DFT results

* iridium monosilicide (IrSi) [Pnma, #62], iodine trapped by the silicon vacancy, I next to 6 Ir and 4 Si: r2SCAN net Bader charge of iodine 0.33 e, V_Bader(I) 18.3 Å³
* titanium carbide (TiC) [Fm3̄m, #225], iodine trapped by the titanium vacancy, I next to 6 C: r2SCAN net Bader charge of iodine 1.45 e, V_Bader(I) 13.7 Å³